{"compound": "InAlS3", "space_group": "R3c, #161", "system": "uniaxial strain ε = -3% along [0001]", "method": "r²SCAN", "strain energy per atom [meV per atom]": 6.891, "stress along the uniaxial loading direction (positive for tension) [GPa]": -3.739}
{"compound": "Mg2Hg2SSe3", "space_group": "P3m1", "system": "-1% biaxial strain in the (10-10) plane", "method": "r²SCAN", "strain energy per atom [meV per atom]": 1.178, "⟨σ_∥⟩ (tension positive) [GPa]": -0.702}